DFT results

With B1WC, we obtain for neutral Cs on the Rb site (CsRb) (site 1 of 3) in CsRb3Cd2Sn2 [Pm] (supercell size: 32 atoms) a theoretical largest eigenvalue gap in the neighborhood of the Fermi level of 0.883 eV and a theoretical highest occupied to lowest unoccupied eigenvalue gap of 0.883 eV.
With PET-OMat-S (machine-learned potential), we obtain for VNbO4 [Pbcn] a compression modulus of 208 GPa.
Calculations on Pd5S2 [P-1] with MS-B86bl yield a density of states within about 0.4 eV of the Fermi energy of 0.580 states/eV per atom.
With r2SCAN meta-GGA, we obtain for Cu substituting for Pt (4-fold site) in Y2Pt3PdGe4 [C222] (1 in 9) a length of lattice vector a of 5.984 Å, a lattice constant b of 6.003 Å, a length of lattice vector c of 10.18 Å, a ⟨d⟩ from the doped site to its 4 NNs of 2.462 Å and a volume change per atom of -0.619 %.